DFT results

Crystal	System	Functional	Core-level Si 2p3/2 binding energy (from the vacuum level, calibrated to one measured line) [eV]	Core-level Si 2p3/2 binding-energy shift (relative to the substrate's own line) [eV]
Si(110) slab with every first-layer Si singly terminated by H	surface Si atom (bonded to H and 3 Si; level with the surface's top heavy atom; one of 12 alike)	HSE06 ΔSCF on r2SCAN+rVV10 geometries	104.18	0.22